Simulation summary

ordered Sn<sub>0.5</sub>Ge<sub>1.5</sub>C [No. 156], -0.8% biaxial strain in the (0001) plane by DFT (LDA) -> D(E) averaged from about 0.2 eV below to about 0.2 eV above E<sub>F</sub> 0.144 states/eV per atom
NaBO<sub>2</sub> (sodium metaborate) [No. 122] by DFT (LDA) -> computed energy gap 6.45 eV